crystal & case & theory & remark & result \\
\hline
oxygen vacancy (V_O) close to the interface between amorphous Al$_2$O$_3$ and amorphous InGaZn$_4$O$_7$ & 1.3 Å deep in a-Al$_2$O$_3$ from interface 2, bonded to 2 Al and 1 In, for E$_F$ at the valence band edge of a-InGaZn$_4$O$_7$ and O$_2$ molecules as the reservoir & r2SCAN meta-GGA & one site in one model; includes a wider rearrangement of the stack; a lower structure may be missing; not checked against measurements & defect formation energy in charge state +2 0.21 eV \\
N_O in amorphous In-Ga-Zn-O (In:Ga:Zn = 1:2:1) & O site, originally CN = 3 with r(O–Ga) = 1.82, 1.87 Å and r(O–In) = 2.08 Å, E$_C$ − E$_F$ = 0, w.r.t. ½N$_2$ and ½O$_2$ & r2SCAN meta-GGA & a learned potential made the glass; not checked against measurements, and a related check on crystals missed; one site in one model & formation energy in charge state +1 5.89 eV; formation energy in charge state -1 4.16 eV \\